DFT results

- monoclinic SrSn5Te6 [C2/m]: HSE electron effective mass 0.13 m_e
- Cd3Zn3Se2Te4 [Cm]: GGA-PBEsol (remark: doubtful: the gap is so narrow that the bands may be inverted) electron effective mass 0.06 m_e
- LiBa2CuSb2 [P-6m2]: MVS electron effective mass 0.38 m_e
- GeSbSe3 [R-3]: r²SCAN+D3(BJ) electron effective mass 0.13 m_e